DFT results

Pnma IrGe(001) on Pm-3m YAg(100) / r²SCAN+rVV10 / work of separation 3.72 J/m² / shortest distance across 2.79 Å / contact potential 1.36 eV
Ge/Al0.6875Ga0.3125As interface, pseudomorphic on AlAs(110) / HSE06 + spin-orbit coupling (remark: this method failed a lab check: barrier for electrons) / electron barrier from the first layer into the second 0.243 eV
CrB-type TaB(010)/cubic CaO(100), fit 2 / r²SCAN+rVV10 / shortest distance across 1.95 Å / interface dipole 2.47 eV
α-B6O(0001)/rhombohedral Al2O3(01-12) / r²SCAN+rVV10 / work of separation 2.33 J/m² / shortest distance across 1.46 Å / interface dipole 2.36 eV
hexagonal V2AlC(0001)/hexagonal Ru(10-10), fit 4 / r²SCAN+rVV10 / work of separation 6.05 J/m² / shortest distance across 2.17 Å / contact potential 0.00796 eV
cubic ScPt(110)/tetragonal Pd4S(100) / r²SCAN+rVV10 / work of separation 3.58 J/m² / shortest distance across 2.49 Å / contact potential -1.16 eV
cubic LuMg(110)/tetragonal Ti4O5(101) / r²SCAN+rVV10 / work of separation 2.78 J/m² / shortest distance across 2.16 Å / contact potential 0.554 eV
Fm-3m RbH(100) on Fm-3m SrS(100) / r²SCAN+rVV10 / work of separation 0.607 J/m² / shortest distance across 2.82 Å / interface dipole -1.89 eV
bcc Nb(110)/β-TeO3(11-20) / r²SCAN+rVV10 / shortest distance across 1.95 Å / interface dipole -1.90 eV
film of tetragonal SrWO4(001) on γ-Bi2MoO6(100) / r²SCAN+rVV10 with HSE06 band edges / valence offset (film less substrate) -0.710 eV / conduction offset (film less substrate) 2.19 eV
CaCu5-type ThIr5(10-10)/chalcopyrite MgGeP2(101) / r²SCAN+rVV10 (remark: this method failed a lab check: work of separation) / work of separation 2.96 J/m²
monoclinic Te2O5(001)/rhombohedral Al2O3(01-12), fit 2 / r²SCAN+rVV10 / work of separation 1.53 J/m² / shortest distance across 1.82 Å / interface dipole 0.906 eV
fcc Pd(111)/tetragonal CdAs2(100), fit 2 / r²SCAN+rVV10 / shortest distance across 2.32 Å / interface dipole 1.72 eV
tetragonal Sr2Nb5O9(001)/cubic BeSe(100) interface / r²SCAN+rVV10 with HSE06 band edges (remark: this method failed a lab check: a barrier's change between two metals on one substrate) / electron barrier 2.14 eV / hole barrier 1.20 eV
cubic BN(110)/tetragonal BiOF(001) / r²SCAN+rVV10 / work of separation 1.13 J/m² / shortest distance across 1.57 Å / interface dipole 1.96 eV
face-centered cubic Ag(111)/trigonal BaMg2P2(10-11), fit 4 / r²SCAN+rVV10 (remark: this method failed a lab check: work of separation) / work of separation 0.939 J/m²
fcc Pb(111)/cubic K2PtCl6(111) / r²SCAN+rVV10 / shortest distance across 2.99 Å / interface dipole -1.15 eV
hexagonal MoS2(0001)/tetragonal CuInS2(101) / r²SCAN+rVV10 / work of separation 0.255 J/m² / shortest distance across 2.30 Å / interface dipole -0.231 eV
In0.625Ga0.375As/AlAs0.4375Sb0.5625 on InP(001) / HSE06 + spin-orbit coupling / electron barrier from the first layer into the second 0.974 eV / hole barrier from the first layer into the second -0.0304 eV / calculated first layer's gap 0.536 eV / calculated second layer's gap 1.48 eV
film of cubic CdS(110) on eulytite-type Bi4Ge3O12(110) / r²SCAN+rVV10 with HSE06 band edges / valence offset (film less substrate) 1.05 eV / conduction offset (film less substrate) -1.42 eV
MoSi2-type TaNi2(112)/cubic KZnF3(100) / r²SCAN+rVV10 / shortest distance across 1.93 Å / interface dipole -1.40 eV
bilayer SrThBr6 / r²SCAN+rVV10 / work of separation 0.440 J/m² / shear stiffness 57.6 GPa/nm / gap between the layers' outermost nuclei 1.20 Å
cubic TiN(100)/InSe(0001) (P-6m2) / r²SCAN+rVV10 / shortest distance across 3.02 Å / interface dipole -1.33 eV
tetragonal Ta5Ge3(211)/rhombohedral Th3N4(0001) / r²SCAN+rVV10 / shortest distance across 1.96 Å / interface dipole 1.09 eV
1L-GaTe/HfSiS interface / r²SCAN+rVV10 with HSE06 band edges (remark: this method failed a lab check: a barrier's change between two contacts, against spectra) / electron barrier 1.11 eV / hole barrier 1.01 eV
I4/mmm ZrAl3(101) on Cmcm InVO4(001), fit 2 / r²SCAN+rVV10 / shortest distance across 1.75 Å / interface dipole 0.836 eV
PbO on MoSeTe / HSE06 with r²SCAN's spin-orbit shift / calculated lower sheet's gap 1.59 eV / calculated upper sheet's gap 3.56 eV
face-centered cubic Ag(110)/double perovskite Ca3WO6(10-1), fit 2 / r²SCAN+rVV10 (remark: this method failed a lab check: work of separation) / work of separation 0.869 J/m²
WS2/WSSe vdW heterojunction / r²SCAN+rVV10 / binding energy 18.0 meV/Å² / spacing 3.54 Å / interface dipole 0.0420 eV
film of tetragonal Rb2HgO2(001) on tetragonal AgIn5Se8(001) / r²SCAN+rVV10 with HSE06 band edges / valence offset (film less substrate) 0.697 eV / conduction offset (film less substrate) 2.91 eV
interface between Cu(001) and AlF3(10−10) (rhombohedral trifluoride type) / r²SCAN+rVV10 / spacing 2.41 Å
HfCuSi2 (P4/nmm, no. 129), (113)-oriented surface / r²SCAN / surface energy 1.73 J/m²